Task: estimate the HSE06 hybrid DFT result for a (001) slab of Pd8AuZn2 (C2/m) (17.8 Å thick film).
Answer: calculated band gap 0.00 eV

Q: What does HISS give for a (110) slab of FeRhPdZn (F-43m) (4.2 Å thick film)?
A: The calculated band gap is 0.00 eV.

Task: estimate the DFT (PBEsol) result for a (010) slab of TiSi (Cmcm) (18.6 Å thick film).
Answer: calculated band gap 0.00 eV
Measurements on bulk TiSi (Pnma) find a band gap of 0 eV (metallic, no gap).

Task: estimate the HSE06 hybrid DFT result for Sr2BiSbO2Te3 (Cm).
Answer: calculated band gap 1.05 eV

Task: estimate the HSE06 hybrid DFT result for a (101) thin film of Ta3WMn2 (parent-cubic {310} orientation, with a thickness of about 12 Å).
Answer: calculated band gap 0.00 eV

Q: What does r2SCAN meta-GGA give for a (10-11) thin film of PtAg2 (approximately 11 Å thick, {511} in cubic notation, with copper replacing the outermost silver)?
A: The calculated band gap is 0.00 eV.

Q: What does HSE06 hybrid DFT give for the (010) surface of ScSbTe (Pnma) (8.1 Å film) (remark: doubtful)?
A: The calculated band gap is 0.26 eV.

Q: What does HSE06 hybrid DFT give for Ca2Ag8BiSb (P-4m2)?
A: The calculated band gap is 0.00 eV.

Task: estimate the HSE06+D3 result for a 2D form of Hf4ZrS8Te2 (C2/m) (2 layers thick).
Answer: calculated band gap 0.57 eV

Q: What does DFT-LDA give for a 2D form of ScBi2SbTe6 (Pm) (2 layers thick)?
A: The calculated band gap is 0.49 eV.

Task: estimate the DFT (PBEsol) result for BaMgPF (P4/nmm).
Answer: calculated band gap 1.68 eV

Q: What does HSE06 hybrid DFT give for La2SiGe (P2_1/m)?
A: The calculated band gap is 0.00 eV.

Q: What does DFT-LDA give for a (001) slab of NaP (P2_12_12_1) (15.1 Å thick film)?
A: The calculated band gap is 1.01 eV.

Q: What does DFT-LDA give for a (10-10) slab of ZnTe (P6_3mc) (7.4 Å thick film)?
A: The calculated band gap is 1.46 eV.
Experimentally, bulk ZnTe (cubic, F-43m) has a band gap of 2.26 eV (300 K).

Q: What does r2SCAN+SOC give for Sc4Bi4TeSe3 (I4mm)?
A: The calculated band gap is 0.00 eV.

Q: What does DFT (PBEsol) give for a (100) slab of ThRh2B2C (I4/mmm) (7.7 Å thick film)?
A: The calculated band gap is 0.00 eV.

Task: estimate the HSE06 hybrid DFT result for the (11-20) surface of HfTaVC2 (R3m) (9.3 Å film).
Answer: calculated band gap 0.00 eV

Task: estimate the BEEF-vdW result for a 2D form of W2S3Te (C2/m) (2 layers thick).
Answer: calculated band gap 0.97 eV

Task: estimate the HISS result for V2CSn MAX phase (P6_3/mmc).
Answer: calculated band gap 0.00 eV

Q: What does DFT (PBEsol) give for a (11-20) slab of RbBrF2 (R-3m) (9.1 Å thick film)?
A: The calculated band gap is 2.91 eV.

Task: estimate the HISS result for a (100) slab of AcHO2 (P2_1) (17.0 Å thick film).
Answer: calculated band gap 4.92 eV

Q: What does r2SCAN meta-GGA give for WMo2Se4Te2 (Cm)?
A: The calculated band gap is 0.94 eV.

Q: What does DFT-LDA give for a (010) slab of AgOF (C2/m) (7.2 Å thick film) (remark: doubtful: the cell's symmetry or starting geometry may have kept it from a lower structure)?
A: The calculated band gap is 0.00 eV.

Task: estimate the GW (G0W0 from r2SCAN) result for Li8Te3SeO16 (P2).
Answer: calculated band gap 4.87 eV

Q: What does DFT (PBEsol) give for a (100) film of MgPt2In (about 8 Å thick ({110} on the underlying tetragonal axes), with Cd for the outermost In)?
A: The calculated band gap is 0.00 eV.

Task: estimate the GW (G0W0 from r2SCAN) result for InAlAs2 (P3m1).
Answer: calculated band gap 1.48 eV

Q: What does r2SCAN meta-GGA give for a sheet of Ag2WSe4 (I-42m) (2 layers)?
A: The calculated band gap is 1.23 eV.

Task: estimate the HSE06+D3 result for a 2D form of ZrSn2Se6 (P-31m) (1L).
Answer: calculated band gap 1.11 eV

Task: estimate the HSE06 hybrid DFT result for SrPdRuGe2 (I-4m2).
Answer: calculated band gap 0.00 eV

Q: What does r2SCAN meta-GGA give for Zr2CrTi2Mn (Cmcm)?
A: The calculated band gap is 0.00 eV.

Q: What does DFT (PBEsol) give for the (101) surface of ScMn2Ga4 (I4/mmm) (11.9 Å film)?
A: The calculated band gap is 0.00 eV.

Q: What does PBEsol+SOC give for URh2B2C (Fmmm)?
A: The calculated band gap is 0.00 eV.